First-principles data

W2MoGe6 (C222, No. 21) by PET-MAD-S 1.6 (machine-learned potential) => volume 15 Å³/atom
ordered SnSe0.5Te0.5 (R-3m, No. 166), (11-20) surface, 4.3 Å thick film by PBE => electron affinity 3.7 eV
SnGeSi4O12 (C222) by PBE => computed band gap 3.5 eV
ScMn2S3 (Immm, No. 71) by PET-OMat-S (machine-learned potential) => formation energy -1.0 eV/atom
TiCoSi (P31m, No. 157) by r2SCAN => lattice constant a 5.976 Å, lattice constant c 3.705 Å
fcc Co, neutral monovacancy, 27-atom supercell by PBEsol => density of states within about 0.4 eV of the Fermi level 1.148 states/eV per atom, spin polarisation near the Fermi level -63.38 %, largest spin moment on one atom 1.688 μB
ZrSnS4 (Imma, No. 74), (110) surface, 5.1 Å thick film by PET-OMAD-S (machine-learned potential) => surface energy 0.4 J/m2
Mo2SeSTe2, ultrathin sheet by PBEsol (remark: doubtful) => electron affinity 4.4 eV